Computed values

Within HSE06, the (010) surface of monoclinic BaSn₅Te₆ [C2/m] (6.8 Å film) (remark: doubtful: it includes the strain energy of another functional's geometry) is found to have a surface energy of 0.50 J/m2.

Within HSE03, the (100) surface of SrAgZnSi2 [I-4m2] (6.4 Å film) (remark: doubtful: it includes the strain energy of another functional's geometry) is found to have a surface energy of 1.02 J/m2.